Computed values

At the r2SCAN meta-GGA level, interstitial O in amorphous In-Ga-Zn oxide (In:Ga:Zn = 10:1:1) (at a site where it rests at charge 0 as a peroxide ion, with O bonded to In at 2.09 Å, In at 2.24 Å, and O bonded to Zn at 2.06 Å, In at 2.14 Å) (remark: a learned potential made the glass; not checked against measurements, and a related check on crystals missed; one site in one model) shows a transition level above valence band (0/-2) of 0.55 eV.